Compound & Symmetry & Functional & Energy of formation [eV per atom] \\
\hline
In$_{2}$Sn & P6$_{3}$/mmc, hexagonal & MACE-MPA-0 (machine-learned potential) & 0.02 \\